Experiment gives unstrained Fe3Al (Fm-3m) a saturation moment per atom of 1.3 μB. At the DFT (r2SCAN) level, Fe3Al in No. 225 (+1.2% (111) biaxial strain) shows a magnetic moment of 1.88 μB per atom.

According to DFT (r2SCAN), SnPbSi2O8 in No. 10 (remark: doubtful: two programs disagree under PBEsol) has a mean lattice thermal conductivity at 300 K of 11.59 W/(m K) and a mean lattice thermal conductivity at 300 K with a single isotope of each element of 11.68 W/(m K).

At the r²SCAN+rVV10 level, MgPbCdO2ICl in No. 8 shows a formation energy of -1.62 eV per atom.

According to hybrid DFT (HSE06), Zr2VB4 in No. 71 (+1.2% (001) biaxial strain) has a calculated band gap of 0.00 eV.

According to DFT (r2SCAN), Hg2Al in No. 11 (remark: doubtful: it relaxed to a cell whose proportions differ from the given one's by over 8%) has a density of states within about 0.2 eV of the Fermi level of 0.330 states/eV per atom.

At the OFR2 level, Na2RuBr6 in Fm-3m shows a density of states within about 0.2 eV of the Fermi level of 0.513 states/eV per atom, a spin polarisation near the Fermi level of -99.69 % and a largest spin moment on one atom of 1.364 μB.

At the DFT (PBEsol) level, GdAgTe2 in No. 113 shows a magnetic moment of 0.00 μB per atom.

Measurements on unstrained NbN (phase not stated) find a band gap of 0 eV (a metal, no gap). According to DFT (r2SCAN), delta′-NbN (-1.6% [0001] uniaxial strain) has a calculated band gap of 0.00 eV.

According to rVV10, SnCdTe2 in No. 156 (+1.5% (0001) biaxial strain) has an energy relative to the unstrained cell of 2.504 meV/atom and a mean in-plane stress, positive in tension of 0.691 GPa.

According to hybrid DFT (HSE06), Zr4AgZn3 in No. 123 has a density of states within about 0.2 eV of the Fermi level of 0.446 states/eV per atom.

According to hybrid DFT (HSE06), Ag2CdGeS2Se2 in Fmm2 has a volume of 24.9 Å³ per atom.

According to DFT (PBEsol), Mg6SO3Se2 in No. 1 (at a pressure of 3 GPa) has a static dielectric constant of 13.0.